First-principles data

formula	symmetry	system	functional	remark	theoretical bandgap energy [eV]
SiBr₂Cl	C2/m	at 1 GPa	rVV10	-	3.83
Cu2CdSiSe4	Pmn21	+2% uniaxial strain along [010]	hybrid DFT (HSE06)	-	1.58
Ga₂InAs₃	Pmm2	-	hybrid DFT (HSE06)	-	0.84
CaGe	Cmcm	-	optB88-vdW	-	0.00
Ba3Al2MoO9	P-3m1	at 6 GPa	WC	-	1.83
GaYF₆	Fm-3m	+2% biaxial strain in the (001) plane	hybrid DFT (HSE06)	-	8.71
AlFeMnW	F-43m	+1% biaxial strain in the (001) plane	hybrid DFT (HSE06)	doubtful	0.25
FeB-type hafnium monosilicide	-	+2.25% shear strain between [010] and [100]	HSE12s	-	0.00